DFT results

Within DFT (LDA), ordered In2Se2.5S0.5 (Cm, No. 8) (-2.4% axial strain in the [010] direction) is found to have an E_strain of 3.907 meV atom⁻¹ and a uniaxial stress (tension positive) of -2.223 GPa.
YHBr2 (P6_3/mmc, No. 194) (under biaxial strain of +2.4% in the (0001) plane, other dimensions fixed) was studied in DFT (LDA), where its E_strain equals 9.381 meV atom⁻¹ and its average in-plane stress (tensile positive) equals 2.902 GPa.
Within PET-OMat-S (machine-learned potential), 33R-silicon carbide (R3m, No. 160) (-1% equibiaxial strain in (11-20)) is found to have an E_strain of 3.631 meV atom⁻¹ and an average in-plane stress (tensile positive) of -5.554 GPa.
Within DFT-PBEsol, InAl2P3 (I-4m2, No. 119) (uniaxially strained by +3% along [001], zero transverse strain) is found to have an E_strain of 6.827 meV atom⁻¹ and a uniaxial stress (tension positive) of 3.322 GPa.
Cs4AuHCl2 (P2/m, No. 10) (+1% axial strain in the [010] direction) was studied in PET-MAD-S 1.6 (machine-learned potential), where its E_strain equals 0.165 meV atom⁻¹ and its uniaxial stress (tension positive) equals 0.126 GPa.
Nb4B2SnTe (P-6m2) (+2.4% uniaxial strain along [11-20], other dimensions held) was studied in MACE-MPA-0 (machine-learned potential), where its E_strain equals 6.621 meV atom⁻¹ and its uniaxial stress (tension positive) equals 5.163 GPa.
ZrAuCu4 (F-43m) (+1.6% biaxial strain in the (111) plane, other dimensions held) was studied in EAM (force field), where its E_strain equals 6.768 meV atom⁻¹ and its average in-plane stress (tensile positive) equals 4.689 GPa.
1T-HfS2 (P-3m1) (+3% uniaxial strain along [1-100], other dimensions held) was studied in DFT (LDA), where its E_strain equals 8.000 meV atom⁻¹ and its uniaxial stress (tension positive) equals 4.294 GPa.
Within DFT-r2SCAN, ZrO2 (Pca21) (+2.4% shear strain between [001] and [010]) is found to have an E_strain of 1.763 meV atom⁻¹ and a τ of 2.062 GPa.
Within DFT-PBEsol, stannite Cu2HgSiTe4 (I-42m, No. 121) (uniaxially strained by +1.6% along [100], zero transverse strain) is found to have an E_strain of 1.623 meV atom⁻¹ and a uniaxial stress (tension positive) of 1.166 GPa.
zinc-blende GaAs (F-43m) (+2% biaxial strain in the (110) plane) was studied in DFT-r2SCAN, where its E_strain equals 8.707 meV atom⁻¹ and its average in-plane stress (tensile positive) equals 3.080 GPa.
trirutile-type MgBi2O6 (+2% axial strain in the [001] direction) was studied in PET-OMat-S+D3(BJ) (machine-learned potential), where its E_strain equals 3.127 meV atom⁻¹ and its uniaxial stress (tension positive) equals 3.824 GPa.